DFT results

Formula & Space group & experiment & Functional & Result \\
\hline
niobium molybdenum silicide NbMo$_2$Si$_6$ & C222 & - & N12 & calculated band gap E$_g$ 0.00 eV \\
Hg$_4$Te$_3$Se & Pm & - & HSE12s+SOC & calculated band gap E$_g$ 0.76 eV \\
hafnium platinum sulfide HfPt$_3$S$_8$ & P$\bar{3}$m1 & - & SCAN+rVV10 & enthalpy of formation -0.90 eV per atom \\
cubic BaSnO3 & Pm-3m & density 7.24 g/cm³, a = 4.11 Å (cubic) & r2SCAN & theoretical density 7.159 g/cm3; average nearest-neighbor distance 2.237 Å; lattice parameter along the a axis 4.131 Å; mean distance between the tin site and the 6 closest atoms 2.066 Å \\
Ag$_2$AlBS$_4$ & I$\bar{4}$ & - & optB88-vdW & lowest ω$_{opt}$(Γ) (< 0 if imaginary) 22.91 1/cm \\
calcium rhodium manganese silicide CaRhMnSi$_2$ & I$\bar{4}$m2 & - & optB88-vdW & enthalpy of formation -0.67 eV per atom \\
zirconium tungsten molybdenum nitride ZrWMoN$_2$ & Cc & - & SG4 & density of electronic states g(E) within roughly 0.2 eV on either side of the Fermi level 0.437 states/eV per atom \\
TiMo2Zr6N3 & C2/m & - & PBEsol & bulk modulus K 161 GPa \\